Computed values

At the r2SCAN level, indium at the coincidence-lattice interface between Mo(110) and bcc Ta(110) (most stable site, 1 solute atom per 0.63 nm² of interface area, commensurate at 9:8 surface cells, rotation 19.5°, ε(Ta) = 1.1% and 1.1%) (remark: an idealized interface, with no sites tried inside the Ta; an atom of the conductor has entered the other material) shows a distance from the In solute to the nearest Mo atom of 2.78 Å, a distance from the In solute to the nearest Ta atom of 2.91 Å, an In solute charge from Bader analysis of -0.13 e and an In solute Voronoi volume of 16.7 Å^3.